Simulation summary

| crystal | space group | functional | remark | result | observed |
|---|---|---|---|---|---|
| hexagonal Zr6CoGa2 | P-62m | DFT (PBEsol) | - | volume 19.1 Å³ per atom | - |
| Al2SiO5 | Cmcm | DFT-LDA | doubtful: it includes the strain energy of another functional's geometry | formation energy -3.20 eV per atom | Al2SiO5 (sillimanite, Pnma): formation enthalpy -2587.8 kJ/mol (298 K, adjusted within uncertainties for consistency among polymorphs, calorimetry and phase equilibria) |